Simulation summary

| compound | space group | method | result |
|---|---|---|---|
| La2AgIn2 | C2/m | r2SCAN | Ag–In nearest-neighbor distance 2.81 Å; La–In nearest-neighbor distance 3.33 Å; La–Ag nearest-neighbor distance 3.34 Å |
| C26H18Br2N2Ni | P-1 | r2SCAN+rVV10 | EFG tensor eigenvalue V_zz for N 1.49 ×10²¹ V/m²; (V_xx − V_yy)/V_zz at the N site 0.75; N NQCC (absolute value) 0.736 MHz; max. NQR freq. (N) 0.690 MHz; EFG tensor eigenvalue V_zz for Ni -12.7 ×10²¹ V/m²; (V_xx − V_yy)/V_zz at the Ni site 0.63 |
| TiTaNi6 | P-6m2 | r2SCAN | DOS at E_F 0.43 per eV per atom |
| scandium zirconate (Sc4Zr3O12) | P1 | r2SCAN | electron DOS effective mass 4.9 mₑ; effective conduction band density of states (300 K) 2.8e+20 per cm³; splitting between the lowest and second-lowest conduction bands 0.03 eV; valence-band hole effective mass 5.7 mₑ; density-of-states mass m_d* for holes 9.0 mₑ; effective DOS N_v (T = 300 K) 6.8e+20 per cm³ |